Computed values

Within r²SCAN, MgSc2GaZrN5 [No. 156] is found to have a shear modulus of 108 GPa and a Young's modulus of 273 GPa. Within r²SCAN, Na4MoSe5 [No. 1] is found to have a density of 3.93 g/cm³, an energy above competing phases of 60 meV/atom and a cohesive energy of 3.20 eV/atom. ZrNb2Fe4Si [R3m] was studied in GGA-PBEsol, where its magnetic moment equals 0.00 μB/atom. Within r²SCAN, ThSiO4 [I41/amd] is found to have a density of 6.65 g/cm³, an energy above competing phases of -19 meV/atom and a cohesive energy of 7.29 eV/atom. When it is measured, the density is 6.668 g/cm³ (thorite, X-ray). Within GGA-PBEsol, PbZr2O2 [No. 139] is found to have a theoretical band gap of 0.00 eV. Ca2Fe2TaN5 [No. 58] was studied in r²SCAN, where its formation energy equals -0.85 eV/atom. Within r²SCAN, HfZr2C [Fddd] is found to have a volume of 19.0 Å³/atom. Within r²SCAN, Ti2TcO6 [No. 6] is found to have a magnetic moment of 0.00 μB/atom.